DFT results

## bare Al(111), ordered monolayer of the phosphonic acid C10H6F17O3P (R-PO(OH)2 → RPO3* + H2, R = 1H,1H,2H,2H-perfluorodecyl), 3.63 molecules per nm², 1 per cell
rev-vdW-DF2 results
remark: this kind of calculation missed its lab check
height of the monolayer's topmost atom above that of the uncoated surface, excluding hydrogen atoms: 15.1 angstrom

## clean (100) facet of MgO, ordered monolayer of the thiol C6H6S (R-SH → RS* + H*, R = phenyl, H* on a surface anion), 2-molecule cell, 4.55 molecules/nm²
rev-vdW-DF2 results
remark: this kind of calculation missed its lab check; protons moved, so the layer isn't quite the equation's product
height of the monolayer's topmost atom above that of the uncoated surface, excluding hydrogen atoms: 6.3 angstrom

## bare rutile TiO₂(110), ordered monolayer of the carboxylic acid C12H25NO2 (R-COOH → RCOO* + H*, R = 11-aminoundecyl, H* on a surface anion), 2-molecule cell, 3.49 molecules/nm²
rev-vdW-DF2 results
remark: this kind of calculation missed its lab check; sensitive to the slab's thickness; protons moved, so the layer isn't quite the equation's product
height of the monolayer's topmost atom above that of the uncoated surface, excluding hydrogen atoms: 10.7 angstrom

## clean Au(111) single-crystal surface, ordered monolayer of the carboxylic acid C8H8O2 (R-COOH → RCOO* + ½ H2, R = benzyl), 1-molecule cell, 3.43 molecules/nm²
rev-vdW-DF2 results
remark: this kind of calculation missed its lab check; without the herringbone reconstruction
height of the monolayer's topmost atom above that of the uncoated surface, excluding hydrogen atoms: 6.4 angstrom

## bare rutile GeO₂(110), ordered monolayer of the carboxylic acid C13H26O2 (R-COOH → RCOO* + H*, R = dodecyl, H* on a surface anion), 1-molecule cell, 2.8 molecules/nm²
rev-vdW-DF2 results
remark: this kind of calculation missed its lab check; sensitive to the slab's thickness
height of the monolayer's topmost atom above that of the uncoated surface, excluding hydrogen atoms: 9.8 angstrom

## clean Ag(111) single-crystal surface, ordered monolayer of the phosphonic acid C7H9O3P (R-PO(OH)2 → RPO3H* + ½ H2, R = benzyl), 2-molecule cell, 3.97 molecules/nm²
rev-vdW-DF2 results
remark: this kind of calculation missed its lab check
height of the monolayer's topmost atom above that of the uncoated surface, excluding hydrogen atoms: 7.7 angstrom

## clean Pt(111) single-crystal surface, ordered monolayer of the phosphonic acid C6H6F9O3P (R-PO(OH)2 → RPO3H* + ½ H2, R = 1H,1H,2H,2H-perfluorohexyl), 1-molecule cell, 2.5 molecules/nm²
rev-vdW-DF2 results
remark: this kind of calculation missed its lab check
height of the monolayer's topmost atom above that of the uncoated surface, excluding hydrogen atoms: 8.1 angstrom

## bare rutile SnO₂(110), ordered monolayer of the sulfonic acid C6H6O3S (R-SO3H → RSO3* + H*, R = phenyl, H* on a surface anion), 1-molecule cell, 2.33 molecules/nm²
rev-vdW-DF2 results
remark: this kind of calculation missed its lab check; sensitive to the slab's thickness
height of the monolayer's topmost atom above that of the uncoated surface, excluding hydrogen atoms: 3.8 angstrom